amorphous InGaZnO4 of low density (5.53 g/cm³), Ga atom (with a share of the trapped electrons; neighbours O at 1.87, 1.88 and 1.92 Å; nearest metal Ga at 2.40 Å; 4.55 Å from the defect) at an O vacancy holding one H (charge -1; as H on metal; the missing O was bonded to 1 In and 2 Ga; nearest metals Ga at 1.6 Å, In at 2.1 Å, Ga at 2.5 Å, Zn at 3.4 Å and In at 3.5 Å) | HSE06 ΔSCF on r2SCAN geometries (remark: not checked against measurements; a learned potential made the glass; metals trap two of the electrons, and in HSE06 such forms are almost never as stable as charge +1; includes a lasting rearrangement of the glass; without the cell's charged background, about 0.2 eV higher per unit of positive charge) | Ga 2p core-level binding energy shift relative to the Ga average in the defect-free film: -0.46 eV
non-crystalline Ga2O3, Ga atom (with a share of the trapped electrons; neighbours O at 1.88, 1.94 and 1.95 Å; nearest metal Ga at 2.43 Å; 3.97 Å from the defect) at interstitial H (charge -1; as a hydroxyl; nearest metals Ga at 2.4 Å, Ga at 2.4 Å, Ga at 2.5 Å, Ga at 2.8 Å and Ga at 3.2 Å) | LAK ΔSCF on r2SCAN geometries (remark: not checked against measurements; a learned potential made the glass; metals trap two of the electrons, and in HSE06 such forms are almost never as stable as charge +1; includes a lasting rearrangement of the glass; without the cell's charged background, about 0.2 eV higher per unit of positive charge) | Ga 2p core-level binding energy shift relative to the Ga average in the defect-free film: -0.88 eV